Simulation summary

r2SCAN molecular dynamics run on restructured bare β-Si3N4(0001) surface, one impact of a neutral 25 eV Br atom, normal incidence, aimed 0.1 Å from the highest Si atom, along a line passing 0.10 Å from Si 0.6 Å below the top and 1.66 Å from N at the top, slab at 0 K (remark: one trajectory, not a mean) finished: kinetic energy of the atoms that stay (at the run's end, after 286 fs) = 6.36 eV, gain in potential energy (at the run's end, after 286 fs) = 5.29 eV, energy carried off by the damping that stands for the surrounding solid (at the run's end, after 286 fs) = 13.28 eV
r2SCAN molecular dynamics run on reconstructed amorphous Al2O3 with F, one impact of a neutral 25 eV Ar atom, normally incident, offset 0.1 Å from the centre of the widest interatomic gap at the top, straight-line path 0.39 Å from the Al 1.4 Å below the top and 1.55 Å from the O 0.9 Å below the top, T_s = 0 K (remark: one trajectory, not a mean; a learned potential made the glass) finished: kinetic energy of the atoms that stay (at the run's end, after 260 fs) = 7.53 eV, gain in potential energy (at the run's end, after 260 fs) = 7.76 eV, energy carried off by the damping that stands for the surrounding solid (at the run's end, after 260 fs) = 7.87 eV
r2SCAN molecular dynamics run on bare a-InGaZnO4 surface, one impact of a neutral 25 eV Ar atom, 0 K slab, normal-incidence trajectory whose line lies 0.86 Å from O 2.0 Å under the top and 1.02 Å from Zn 2.0 Å under the top (remark: one trajectory, not a mean; a learned potential made the glass) finished: kinetic energy of the atoms that stay (at the run's end, after 218 fs) = 8.28 eV, gain in potential energy (at the run's end, after 218 fs) = 11.77 eV, energy carried off by the damping that stands for the surrounding solid (at the run's end, after 218 fs) = 2.41 eV